Simulation summary

## single gas-phase pair of neutral Rb and Os atoms, collision: head-on, energy: CM frame, electronic state: lowest found
scalar-relativistic Hartree-Fock results
remark: not checked against measurements; lacks spin-orbit coupling, which matters here
internuclear separation at closest approach for E = 3 eV: 2.200 Å
internuclear separation at closest approach for E = 10 eV: 1.796 Å
internuclear separation at closest approach for E = 30 eV: 1.492 Å
internuclear separation at closest approach for E = 100 eV: 1.194 Å

## a-InGaZnO (In:Ga:Zn = 1:2:1), O atom (neighbours Ga at 1.88 Å (which has 4 O), Zn at 2.03 Å (4 O), Zn at 2.05 Å (4 O); 3.58 Å from the defect) at an O vacancy (charge +2; the missing O was bonded to 1 In and 2 Ga; nearest metals In at 1.8 Å, Ga at 2.1 Å, Ga at 2.9 Å, Zn at 3.2 Å and Ga at 3.3 Å)
r²SCAN ΔSCF results
remark: not checked against measurements; a learned potential made the glass; without the cell's charged background, about 0.2 eV higher per unit of positive charge
O 1s core-level shift (CLS) from the mean O binding energy in the pristine film: 0.54 eV

## monoclinic (P21/c) Hf0.5Zr0.5O2 with S on 3.12% of the anion sites, fully relaxed, single Hf16Zr16O62S2 SQS
DFT-r2SCAN results
ε_r^S (static, mean): 20.2
smallest principal static relative permittivity, strain-clamped: 16.6
intermediate principal static dielectric constant at constant strain: 21.1
largest principal static relative permittivity ε^S: 22.8

## gas-phase ion-pair formation e⁻ + Ti(OiPr) → Ti⁺ + OiPr⁻ + e⁻
PBE0-D3(BJ)//ωB97X-D3(BJ) results
remark: not checked against measurements; a ground state's spin is unsure
E_th (thermochemical, 0 K): 8.99 eV

## reaction Rh(CH2CHCH2)3* + O* → Rh(CH2CHCH2)2(CH2CHCH)* + OH* on Rh(111) precovered with 5.1 O per nm², lateral cell area: 1.57 nm²
harmonic transition-state theory on RPBE//rev-vdW-DF2 results
remark: may be too fast, as any rise to the separated fragments isn't counted
200 °C forward rate constant per site at unit coverages, log10(k/s⁻¹): 4.4
300 °C forward rate constant per site at unit coverages, log10(k/s⁻¹): 5.9
400 °C forward rate constant per site at unit coverages, log10(k/s⁻¹): 6.9

## Br-terminated Si(100)-(2×1) (one Br per dimer atom), one impact of a neutral 25 eV Ar atom, incident along the normal, on a line that passes 0.93 Å from Br 2.1 Å above the top and 0.70 Å from Si at the top, slab at 0 K
PBEsol on r²SCAN geometries results
remark: not checked against measurements; one trajectory, not a mean
energy of the relaxed post-impact slab and all outgoing species at rest, relative to the initial slab plus the isolated projectile: 5.33 eV

## α-cristobalite SiO2(101) with 4.9 Q3 silanols (single Si-OH) per nm², reaction Mg-O-H* + HfCl4 → Mg-O-HfCl3* + HCl (next cycle's ligand exchange; following O-H* + MgCp2 → O-Mg(C5H5)* + CpH and then O-Mg(C5H5)* + H2O → O-Mg(OH)* + CpH; the grafted Mg is bonded to two O and one OH of the surface), lateral cell area of 1.63 nm²
ωB97M-V//r²SCAN+rVV10 results
remark: r2SCAN+rVV10 missed its lab check on barriers; other bonds change too; the reference surface relaxed to a lower form
E_a from the adsorbed state: 2.04 eV
TS energy vs. separated reactants: -0.31 eV
E_a,rev (from adsorbed products): 0.21 eV
overall energy barrier including desorption (largest rise from any state to a later one): 2.22 eV

## a-InGaZnO (In:Ga:Zn = 5:1:3), O atom (bonded to 2 In, 1 Ga and 1 Zn; 3.77 Å from the defect) at an O vacancy (charge +2; the missing O was bonded to 3 In and 1 Zn; nearest metals In at 2.3 Å, In at 2.7 Å, Zn at 2.7 Å, In at 2.8 Å and In at 3.4 Å)
LAK on r²SCAN geometries results
remark: such values missed their lab check; a learned potential made the glass; includes a lasting rearrangement of the glass
¹⁷O quadrupolar coupling constant C_Q: 1.33 MHz